First-principles data

When ordered Na$_2$Mg$_{0.5}$Hg$_{0.5}$F$_4$ [P2/m] (gap: G0W0) is calculated with the Bethe-Salpeter equation (on r2SCAN's bands), the BSE binding energy of the lowest singlet exciton is 2.496 eV, the energy separation from S$_1$ to the first bright excitonic state is 1397 meV and the energy of the lowest singlet exciton relative to the lowest triplet is 478.7 meV.
We ran the Bethe-Salpeter equation (on r2SCAN's bands) on Sb$_2$Te$_5$O$_{16}$F$_8$ [P$\bar{1}$] and found that its BSE binding energy of the lowest singlet exciton is 0.587 eV.